First-principles data

- an O vacancy with added H near the interface of amorphous SiO2 on amorphous InGaZnO4, 2.2 Å into the amorphous InGaZnO4 from interface 2: HSE06 hybrid DFT (remark: one site in one model; the defect moves or rebonds away from this site; an unsure charge correction; a lower structure may be missing; the passivant doesn't stay bonded at the defect; includes a wider rearrangement of the stack; not checked against measurements) energy change on passivation, atoms exchanged with H2 molecules, Fermi level at midgap of amorphous InGaZnO4 (negative if exothermic) -2.30 eV
- V_O–2H complex near the interface of a-Al2O3 on a-InGa3Zn2O8, within non-crystalline InGa3Zn2O8, 0.3 Å from interface no. 1: HISS (remark: one site in one model; includes a wider rearrangement of the stack; a lower structure may be missing; the passivant doesn't stay bonded at the defect; a nearby site is lower; a lower state of another sort isn't counted; an unsure charge correction; its depth differs with its charge; not checked against measurements) energy change on passivation, atoms exchanged with H2 molecules, Fermi level at midgap of amorphous InGa3Zn2O8 (negative if exothermic) -1.81 eV